{"compound": "TaMoS₄", "space_group": "P6̄m2", "method": "r²SCAN+D3(BJ)", "a-axis lattice constant [Å]": 3.248, "lattice constant c [Å]": 12.26}
{"compound": "K2NiF4-type Ba₂ZrO₄", "system": "Na dopant on a Ba site, substitution level 1/10", "method": "PBEsol", "a-axis lattice constant [Å]": 4.176, "lattice constant c [Å]": 13.20, "average distance from the dopant site to its 9 nearest neighbors [Å]": 2.945, "per-atom volume change ΔV/V0 [%]": -0.777}
{"compound": "Si₃C", "space_group": "Cmcm", "method": "r2SCAN", "a-axis lattice constant [Å]": 7.052, "lattice constant b [Å]": 9.915, "lattice constant c [Å]": 3.402}
{"compound": "discandium carbide", "space_group": "P3̄m1", "method": "r2SCAN", "a-axis lattice constant [Å]": 3.323, "lattice constant c [Å]": 5.662}